First-principles data

Calculations on a neutral Rh-on-Cu antisite ($\mathrm{Rh_{Cu}}$) (site 1 of 2) in Cu6 Ir1 Rh1 in P-6m2 (24-atom cell) with PBE yield a density of electronic states g(E) within roughly 0.4 eV on either side of the Fermi level of 0.893 states/eV per atom. With PET-MAD-S 1.6 (machine-learned potential), we obtain for C4 Nb3 W1 in Pm-3m a polycrystalline shear modulus in the Voigt-Reuss-Hill approximation of 138.5 GPa, a VRH Young's modulus of 356.2 GPa and an energy of mixing ΔE$_{mix}$ (reference states: NbC and WC, both in space group Fm-3m) of -7.213 meV atom⁻¹. Calculations on Zn substituting for Al in GaAlCO in P3m1 (1 in 9) with LDA yield a density of electronic states g(E) within roughly 0.4 eV on either side of the Fermi level of 0.096 states/eV per atom. With r2SCAN, we obtain for La2 Ni1 O4 in Fmmm a magnetization M of 0.17 μB/atom.